Computed values

compound & system & method & remark & result \\
\hline
dimerized Si(100) (2×1) with a monolayer of H, one on each dimer atom & Cl atom (bonded to Si of the surface; one of 2 alike) of reacted Cl2 (split into 2 × Cl (on Si)), surface coverage 0.85 nm⁻² & PBEsol ΔSCF on r2SCAN+rVV10 geometries & other products may be lower & Cl 2p3/2 XPS binding energy referred to the vacuum level of the surface before adsorption and calibrated to a single measured peak 203.86 eV \\
amorphous SiO₂ surface with OH at an areal density of 4.1 nm⁻² & Cl atom (in a molecule with no bond to the surface; bonded to Si; accepting 2 H bonds from O) of intact adsorbed SiMe3Cl, surface coverage 0.69 nm⁻² & r2SCAN ΔSCF on r2SCAN+rVV10 geometries & its lab check passed, but had no case like this; one small patch, and a learned potential made the glass; the surface is metastable, as it has a lower form & Cl 2p3/2 XPS binding energy referred to the vacuum level of the surface before adsorption and calibrated to a single measured peak 205.44 eV \\
clean Ru(0001) surface & Cl atom (in Cl3W; bonded to W) of the adsorbed product of the step WCl4* → WCl3* + Cl* (earlier: WCl5 dissociates at its bond to Cl), surface coverage 0.99 nm⁻² & PBEsol ΔSCF on r2SCAN+rVV10 geometries & its lab check passed, but had no case like this; the product may have lower forms & Cl 2p3/2 BE (vs. EF, one-point calibration to experiment) 197.98 eV \\
bare Ir(111) & Cl atom (bonded to 3 Ir of the surface) of adsorbed atomic Cl, coverage 0.98 per nm² & r2SCAN ΔSCF on r2SCAN+rVV10 geometries & - & Cl 2p3/2 BE (vs. EF, one-point calibration to experiment) 198.83 eV \\
hydroxyl-covered (0001) face of alpha-Al₂O₃ bearing 15.3 bridged OH groups per square nanometre & Cl atom (bonded to Ge; accepting 2 H bonds from O; one of 2 alike) of intact adsorbed GeCl2, surface coverage 0.73 nm⁻² & r2SCAN ΔSCF on r2SCAN+rVV10 geometries & its lab check passed, but had no case like this & Cl 2p3/2 XPS binding energy referred to the vacuum level of the surface before adsorption and calibrated to a single measured peak 202.77 eV \\
bare monoclinic HfO2(001) & Cl atom (in ClMoO2; bonded to Mo, and to Hf of the surface) of reacted MoO2Cl2 (split into ClMoO2 (on Hf and O) and Cl (on Hf)), coverage 0.95 per nm² & PBEsol ΔSCF on r2SCAN+rVV10 geometries & its lab check passed, but had no case like this; the surface is metastable, as it has a lower form; other products may be lower & Cl 2p3/2 XPS binding energy referred to the vacuum level of the surface before adsorption and calibrated to a single measured peak 203.96 eV \\